Simulation summary

* rhombohedral FH4Na5 in R-3m: HSE06 formation energy -0.74 eV per atom
* tetragonal In2MgSe4 in I-4: mBEEF (remark: doubtful: it includes the strain energy of another functional's geometry) formation energy -0.83 eV per atom
* Ca2MnI6 in R-3: BEEF-vdW formation energy -1.50 eV per atom
* orthorhombic SbTa5 in Cmmm: LDA formation energy -0.02 eV per atom
* rhombohedral CdO6Sc2Sn in R3: HSE06 (remark: doubtful: it includes the strain energy of another functional's geometry) formation energy -2.60 eV per atom
* HfZrNb4Mo2C6 in Pm: HSE06 formation energy -0.55 eV per atom
* triclinic ordered LiIn0.5Ga0.5SeTe in P1: PBEsol formation energy -0.67 eV per atom
* hexagonal CuLaPd in P-62m: PBEsol formation energy -0.49 eV per atom
* orthorhombic NiPd4RuSi3 in Amm2: N12 formation energy -0.72 eV per atom
* rhombohedral NbNi2Si3 in R3m: PBEsol formation energy -0.44 eV per atom
* monoclinic C4TaV2W in C2/m: LDA (remark: doubtful: it includes the strain energy of another functional's geometry) formation energy -0.36 eV per atom
* Fe2Mn in Cmcm: LDA formation energy -0.07 eV per atom